Calculated properties

CaMo2Si2C (space group P4/mmm) | r2SCAN meta-GGA | mean Bader effective charge QB of Ca 1.41 e | mean Bader effective charge QB of Mo 0.63 e | mean Bader effective charge QB of Si -0.60 e | mean Bader effective charge QB of C -1.47 e
Fr3TcO4 (space group Pmn21) | r2SCAN+rVV10 | mean Bader effective charge QB of Fr 0.85 e | mean Bader effective charge QB of Tc 2.10 e | mean Bader effective charge QB of O -1.16 e
Rb3AuI2 (space group Immm) | r2SCAN+rVV10 | mean Bader effective charge QB of Rb 0.81 e | mean Bader effective charge QB of Au -0.81 e | mean Bader effective charge QB of I -0.81 e
Ba2CaCu3O6 (space group P4/mmm) | r2SCAN+U | mean Bader effective charge QB of Ba 1.55 e | mean Bader effective charge QB of Ca 1.58 e | mean Bader effective charge QB of Cu 0.90 e | mean Bader effective charge QB of O -1.23 e
ScCoRh2Ga4 (space group R-3m) | r2SCAN meta-GGA | mean Bader effective charge QB of Sc 1.55 e | mean Bader effective charge QB of Co -0.11 e | mean Bader effective charge QB of Rh -1.03 e | mean Bader effective charge QB of Ga 0.16 e
BaPtAuAl5 (space group Imm2) | r2SCAN meta-GGA | mean Bader effective charge QB of Ba 1.21 e | mean Bader effective charge QB of Pt -4.17 e | mean Bader effective charge QB of Au -3.52 e | mean Bader effective charge QB of Al 1.30 e
Li3YSe3 (space group R-3) | r2SCAN meta-GGA | mean Bader effective charge QB of Li 0.88 e | mean Bader effective charge QB of Y 1.98 e | mean Bader effective charge QB of Se -1.54 e
CuP2TeO8 (space group P21/m) | r2SCAN+U | mean Bader effective charge QB of Cu 1.35 e | mean Bader effective charge QB of P 3.88 e | mean Bader effective charge QB of Te 2.59 e | mean Bader effective charge QB of O -1.46 e
Ca2Co2As2N (space group C2/m) | r2SCAN meta-GGA | mean Bader effective charge QB of Ca 1.43 e | mean Bader effective charge QB of Co 0.36 e | mean Bader effective charge QB of As -1.05 e | mean Bader effective charge QB of N -1.47 e
V3Mn2Ga2 (space group R-3m) | r2SCAN meta-GGA | mean Bader effective charge QB of V 0.50 e | mean Bader effective charge QB of Mn -0.17 e | mean Bader effective charge QB of Ga -0.58 e
Al2TiO5 (aluminium titanate) (space group Cmc21) | r2SCAN meta-GGA | mean Bader effective charge QB of Al 2.59 e | mean Bader effective charge QB of Ti 2.35 e | mean Bader effective charge QB of O -1.51 e
ZnSb4(NH3)6S7 (space group P-1) | r2SCAN+rVV10 | mean Bader effective charge QB of Zn 1.29 e | mean Bader effective charge QB of Sb 1.20 e | mean Bader effective charge QB of N -1.16 e | mean Bader effective charge QB of H 0.40 e | mean Bader effective charge QB of S -0.90 e
Ni2RhZn4 (space group I4/mmm) | r2SCAN meta-GGA | mean Bader effective charge QB of Ni -0.23 e | mean Bader effective charge QB of Rh -0.72 e | mean Bader effective charge QB of Zn 0.29 e
Ba3Sr3Ge4 (space group Amm2) | r2SCAN meta-GGA | mean Bader effective charge QB of Ba 1.07 e | mean Bader effective charge QB of Sr 1.10 e | mean Bader effective charge QB of Ge -1.55 e
Ag2Pb3Se4 (space group C2/m) | r2SCAN+rVV10 | mean Bader effective charge QB of Ag 0.26 e | mean Bader effective charge QB of Pb 0.95 e | mean Bader effective charge QB of Se -0.85 e
Sn2BiSb (space group R-3m) | r2SCAN+rVV10 | mean Bader effective charge QB of Sn 0.27 e | mean Bader effective charge QB of Bi -0.19 e | mean Bader effective charge QB of Sb -0.35 e
Co3Ni2 (space group P4/mmm) | r2SCAN meta-GGA | mean Bader effective charge QB of Co 0.10 e | mean Bader effective charge QB of Ni -0.15 e
CsK2FeH6 (space group I4/mmm) | r2SCAN meta-GGA | mean Bader effective charge QB of Cs 0.77 e | mean Bader effective charge QB of K 0.80 e | mean Bader effective charge QB of Fe 0.70 e | mean Bader effective charge QB of H -0.51 e
Tb2CoGa8 (space group P4/mmm) | r2SCAN meta-GGA | mean Bader effective charge QB of Tb 1.33 e | mean Bader effective charge QB of Co -0.56 e | mean Bader effective charge QB of Ga -0.26 e
LiMg14MnO16 (space group Pmmm) | r2SCAN+U | mean Bader effective charge QB of Li 0.90 e | mean Bader effective charge QB of Mg 1.74 e | mean Bader effective charge QB of Mn 1.78 e | mean Bader effective charge QB of O -1.69 e
Ca3DySb3 (space group Cc) | r2SCAN+rVV10 | mean Bader effective charge QB of Ca 1.38 e | mean Bader effective charge QB of Dy 1.60 e | mean Bader effective charge QB of Sb -1.91 e
CsNaTiO3 (space group Cmcm) | r2SCAN meta-GGA | mean Bader effective charge QB of Cs 0.82 e | mean Bader effective charge QB of Na 0.88 e | mean Bader effective charge QB of Ti 2.22 e | mean Bader effective charge QB of O -1.31 e
CsPtIO6 (space group P312) | r2SCAN meta-GGA | mean Bader effective charge QB of Cs 0.93 e | mean Bader effective charge QB of Pt 1.66 e | mean Bader effective charge QB of I 3.45 e | mean Bader effective charge QB of O -1.01 e
Sc5AsSe4 (space group Immm) | r2SCAN meta-GGA | mean Bader effective charge QB of Sc 1.60 e | mean Bader effective charge QB of As -1.87 e | mean Bader effective charge QB of Se -1.54 e
Ba3AgPdO6 (space group R-3c) | r2SCAN meta-GGA | mean Bader effective charge QB of Ag 0.73 e | mean Bader effective charge QB of Ba 1.56 e | mean Bader effective charge QB of Pd 1.43 e | mean Bader effective charge QB of O -1.14 e
BaSrLaNbO6 (space group P222) | r2SCAN meta-GGA | mean Bader effective charge QB of Ba 1.58 e | mean Bader effective charge QB of Sr 1.64 e | mean Bader effective charge QB of La 2.09 e | mean Bader effective charge QB of Nb 2.87 e | mean Bader effective charge QB of O -1.36 e
Pt3Ge4 (space group C2/m) | r2SCAN meta-GGA | mean Bader effective charge QB of Pt -0.74 e | mean Bader effective charge QB of Ge 0.55 e
Th5Pb3 (space group P63/mcm) | r2SCAN meta-GGA | mean Bader effective charge QB of Th 0.99 e | mean Bader effective charge QB of Pb -1.65 e
TiTaInC (space group P-6m2) | r2SCAN meta-GGA | mean Bader effective charge QB of Ti 1.48 e | mean Bader effective charge QB of Ta 1.23 e | mean Bader effective charge QB of In -0.65 e | mean Bader effective charge QB of C -2.05 e
Sc2TiTe4 (space group C2/m) | r2SCAN+rVV10 | mean Bader effective charge QB of Sc 1.65 e | mean Bader effective charge QB of Ti 1.30 e | mean Bader effective charge QB of Te -1.15 e
K2RuCl2F4 (space group C2/m) | r2SCAN meta-GGA | mean Bader effective charge QB of K 0.90 e | mean Bader effective charge QB of Ru 1.97 e | mean Bader effective charge QB of Cl -0.56 e | mean Bader effective charge QB of F -0.66 e
Sc8Ga2Al (space group Immm) | r2SCAN meta-GGA | mean Bader effective charge QB of Sc 1.01 e | mean Bader effective charge QB of Ga -2.69 e | mean Bader effective charge QB of Al -2.67 e